La2MgPt3Zn4 (P-4m2)
functional: r²SCAN
plasma frequency: 4.09 eV
rms Fermi velocity: 4.96 ×10⁵ m/s
resistivity times mean free path: 15.3 ×10⁻¹⁶ Ω m²
lowest plasma frequency: 2.79 eV
highest plasma frequency: 4.61 eV
resistivity times mean free path along best axis: 12.3 ×10⁻¹⁶ Ω m²

Ga<sub>2</sub>HgRb<sub>2</sub>Cl<sub>6</sub> (P-1)
functional: r²SCAN+rVV10
electrons per atom (filled shells, Rb 4p): 6.0
band centre from the valence band top (filled shells, Rb 4p): -10.02 eV
electrons per atom (filled shells, Hg 5d): 10
band centre from the valence band top (filled shells, Hg 5d): -4.19 eV
electrons per atom (filled shells, Ga 4s): 1.0
band centre from the valence band top (filled shells, Ga 4s): -6.69 eV

Sn<sub>3</sub>TiO<sub>8</sub> (Immm)
functional: r²SCAN
field gradient Vzz (Ti): -2.68 ×10²¹ V/m²
field gradient's asymmetry (Ti): 0.59
quadrupole coupling size (Ti): 16.0 MHz
highest NQR line (Ti): 3.31 MHz

AlAu<sub>6</sub>Hf (C2/m)
functional: r²SCAN
states at the Fermi level per eV per atom of its element (Hf 5d): 0.56
states at the Fermi level per eV per atom of its element (Au 5d): 0.058
states at the Fermi level per eV per atom of its element (Al 3p): 0.24